Computed values

Task: estimate the r²SCAN result for an O atom (neighbours Zn at 1.96 Å (which has 4 O), Zn at 1.97 Å (4 O), Zn at 2.02 Å (4 O), In at 2.15 Å (3 O); 3.09 Å from the defect) at an O vacancy holding one H (charge -1; as H on metal; the missing O was bonded to 2 In and 2 Zn; nearest metals Zn at 1.8 Å, Zn at 2.0 Å, In at 2.3 Å, In at 2.7 Å and Zn at 3.4 Å) in a-In-Zn-O (cation ratio In:Zn = 1:5) (remark: not checked against measurements; a learned potential made the glass; it may ionize in a larger cell; metals trap two of the electrons, and in HSE06 such forms are almost never as stable as charge +1; without the cell's charged background, about 0.2 eV higher per unit of positive charge; with the core hole its sign may differ).
Answer: initial-state O 1s binding-energy shift (relative to its element's mean in the defect-free film) -0.06 eV and initial-state O 1s binding-energy shift (relative to the same atom without the defect) -0.33 eV